Computed values

compound; method; remark; result
P6/mmm BaAg5(10-10) on I-42d ZnSiAs2(100); r²SCAN+rVV10; this method failed a lab check: work of separation; work of separation per unit area 1.16 J/m²
W(110)/CoO-terminated PtCoO2(01−11) interface; r²SCAN+rVV10; this method failed its lab check; "interface separation energy 3.97 J/m²; W_ad (capped at 2γ_metal) 3.97 J/m²; equilibrium contact angle 89 °"